antifluorite Be2C: calculated and measured properties

Lattice constant a: calculated: PBE+D3 4.274 Å; DFT (LDA) 4.268 Å; optB88-vdW 4.323 Å; DFT (r2SCAN) 4.321 Å; BLYP 4.345 Å; DFT-PBEsol 4.313 Å; AM05 4.313 Å; r2SCAN-L 4.322 Å; DFT-PBE 4.328 Å; PBE0 4.306 Å; revPBE+D3 4.241 Å; RPBE 4.359 Å; HSEsol 4.293 Å; hybrid DFT (HSE06) 4.306 Å | measured: 4.33 Å (CaF2 type)
Thermal expansion at 300 K: calculated: r2SCAN, quasi-harmonic to first order 7.2 10⁻⁶/K; r2SCAN, fully quasi-harmonic 7.4 10⁻⁶/K; PBEsol, quasi-harmonic to first order 7 10⁻⁶/K; first-order quasi-harmonic phonons in HSE06 (with r2SCAN's k-mesh correction) 6.7 10⁻⁶/K; DFT-PBEsol 6.377 10⁻⁶/K; DFT-PBE 6.805 10⁻⁶/K; PET-OMAD-S (machine-learned potential) 7.111 10⁻⁶/K; fully quasi-harmonic phonons in HSE06 (with r2SCAN's k-mesh correction) 6.8 10⁻⁶/K | measured: 10.5 10⁻⁶/K (293 to 873 K); 10.1 10⁻⁶/K (antifluorite, 298 to 773 K)
Cohesive energy: calculated: the RPA on formation and cohesion (on PBEsol's orbitals) 4.8 eV/atom; diffusion Monte Carlo on cohesion (with LDA's fixed nodes) 5.05 eV/atom; DFT-PBE 5.34 eV/atom; diffusion Monte Carlo, on the r2SCAN structure 5.06 eV/atom; DFT (r2SCAN) 5.36 eV/atom; the RPA on formation and cohesion (on r2SCAN's orbitals) 4.86 eV/atom; AFQMC, on the r2SCAN structure 5.18 eV/atom; r2SCAN+rVV10 5.46 eV/atom; AFQMC 5.177 eV/atom; AFQMC on cohesion (with the RPA's size correction) 5.18 eV/atom; RPA, on the r2SCAN structure 4.86 eV/atom; the RPA on formation and cohesion (on PBE's orbitals) 4.81 eV/atom | measured: 5.12 eV per atom (cubic, atomization energy from thermochemical data at 298 K)